Calculated properties

Q: What does r²SCAN give for P-site Sb at the 90° In-core Shockley partial in indium phosphide (space group F-43m, #216) (Burgers vector 1/6⟨112⟩, line along ⟨110⟩, glide plane (111), core structure: glide set, with the double-period reconstruction, one defect per 16.7 Å of line)?
A: The shortest interatomic distance from Sb in the bulk crystal (charge state 0) is 2.75 Å, the Löwdin charge of Sb in the bulk, charge state 0 is -0.02 e and the defect-induced volume change upon relaxation in the bulk, charge 0 is 16.2 Å³.

Q: What does r²SCAN give for As-site Sb at the As core of the 90° Lomer dislocation in gallium arsenide (space group F-43m, #216) (Burgers vector 1/2⟨110⟩, line along ⟨110⟩, glide plane (001), core structure: 5/7 ring, one defect per 16.0 Å of line) (remark: the crystal between the cell's cores is strongly sheared)?
A: The shortest interatomic distance from Sb in the bulk crystal (charge state 0) is 2.59 Å, the Löwdin charge of Sb in the bulk, charge state 0 is 0.22 e and the defect-induced volume change upon relaxation in the bulk, charge 0 is 11.3 Å³.